## Ba2YAuO6 in P4/mmm, P4/mmm order with 67% unlike pairs
PET-OMAD-S (machine-learned potential) results
total energy with respect to the Fm-3m-ordered phase: 71.46 meV atom⁻¹

## trigonal Hf₂TaNbS₈ in P3m1, #156
r²SCAN results
calculated bandgap: 0.0 eV

## tetragonal Hf₂VW₃ in P4/mmm, #123
PBEsol results
bulk elastic modulus: 202 GPa

## monoclinic Hf₄SnSSe₉ in Cm, #8
r2SCAN+D3(BJ) results
atomic volume: 25 Å³/atom